HSE predicts that CaSnSe2 (R-3m) (on the lattice of SrSnSe2) has a computed bandgap of 1.6 eV.
PBEsol+D3(BJ) gives tetragonal K2AgPO4 (I-42m) (remark: doubtful: it includes the strain energy of another functional's geometry) a formation energy per atom of -1.8 eV atom⁻¹.
GGA-PBEsol predicts that cubic La3GaO (Pm-3m) (lattice fixed to that of La3AlO) has a DOS within ~0.2 eV of EF of 0.598 states/eV per atom.
r²SCAN predicts that tetragonal TaNi4 (I4/m) has a wavenumber of the lowest-lying optical phonon at the Brillouin zone centre (negative if imaginary) of 167.4 cm^-1.